First-principles data

Task: estimate the DFT-LDA result for Mg2Sc2Si2O (space group I4/mmm, No. 139).
Answer: electronic DOS in a window of about ±0.2 eV centered on the Fermi energy 0.199 states/eV per atom

Task: estimate the vdW-DF-C09 result for SrPb2Bi (space group P4/mmm, No. 123) ((110) biaxial strain, ε = -1.6%).
Answer: electronic DOS in a window of about ±0.2 eV centered on the Fermi energy 0.568 states/eV per atom, Fermi velocity averaged over the Fermi surface 6.207 10⁵ m/s, energy difference ΔE with respect to the unstrained lattice 3.870 meV/atom and direction-averaged in-plane stress σip (positive for tension) -1.336 GPa

Q: What does HSE12s give for V2Cu3Ir3 (space group P-6m2, No. 187)?
A: The electronic DOS in a window of about ±0.2 eV centered on the Fermi energy is 0.394 states/eV per atom.

Q: What does DFT-LDA give for Ba2AuCu (space group P4/mmm)?
A: The electronic DOS in a window of about ±0.2 eV centered on the Fermi energy is 0.853 states/eV per atom.

Q: What does DFT (PBEsol) give for AuIn2 (space group Fm-3m)?
A: The electronic DOS in a window of about ±0.2 eV centered on the Fermi energy is 0.347 states/eV per atom, the Fermi velocity averaged over the Fermi surface is 11.40 10⁵ m/s, the isotropically averaged Drude plasma energy is 7.386 eV and the directionally averaged resistivity–mean free path product is 11.18 10⁻¹⁶ Ω m².

Task: estimate the r2SCAN meta-GGA result for Pd2Cu (space group I4/mmm, No. 139).
Answer: electronic DOS in a window of about ±0.2 eV centered on the Fermi energy 1.082 states/eV per atom, Fermi velocity averaged over the Fermi surface 3.351 10⁵ m/s, isotropically averaged Drude plasma energy 6.317 eV, ħω_p,ab 6.554 eV, c-axis Drude plasma frequency 5.814 eV and directionally averaged resistivity–mean free path product 7.822 10⁻¹⁶ Ω m²

Task: estimate the HSE06 hybrid DFT result for TiTaAlC (space group P-6m2, No. 187).
Answer: electronic DOS in a window of about ±0.2 eV centered on the Fermi energy 0.258 states/eV per atom

Task: estimate the LAK result for FeIr2Rh (space group I-4m2, No. 119).
Answer: electronic DOS in a window of about ±0.2 eV centered on the Fermi energy 0.658 states/eV per atom, Fermi velocity averaged over the Fermi surface 4.029 10⁵ m/s, spin polarization around the Fermi energy 1.66 % and largest local spin magnetic moment μ_spin 3.346 Bohr magnetons

Q: What does WC give for Cu3Au-type Pt3In?
A: The electronic DOS in a window of about ±0.2 eV centered on the Fermi energy is 0.761 states/eV per atom and the Fermi velocity averaged over the Fermi surface is 3.924 10⁵ m/s.

Q: What does HSE12 give for cubic antiperovskite Ni3CuN?
A: The electronic DOS in a window of about ±0.2 eV centered on the Fermi energy is 0.397 states/eV per atom.

Task: estimate the optB88-vdW result for Ni4TeS3 (space group Pm) (+1.5% uniaxial strain along [100]).
Answer: electronic DOS in a window of about ±0.2 eV centered on the Fermi energy 0.742 states/eV per atom

Q: What does r2SCAN meta-GGA give for Ca2ScO3 (space group Immm, No. 71)?
A: The electronic DOS in a window of about ±0.2 eV centered on the Fermi energy is 0.277 states/eV per atom, the isotropically averaged Drude plasma energy is 4.227 eV and the directionally averaged resistivity–mean free path product is 15.73 10⁻¹⁶ Ω m².